Simulation summary

Q: What does r2SCAN give for MnFePt$_{4}$Ga$_{2}$ (P4/mmm)?
A: The sizes of spin moments (with spin-orbit coupling, Mn) is 4.00 μB, the sizes of spin moments (with spin-orbit coupling, Fe) is 3.32 μB, the sizes of spin moments (with spin-orbit coupling, Pt) is 0.22 μB and the net spin moment (with spin-orbit coupling) is 8.13 μB per formula unit.

Task: estimate the r2SCAN result for MgNi$_{15}$Ge$_{4}$ (P4/mmm).
Answer: volume 11 Å³ per atom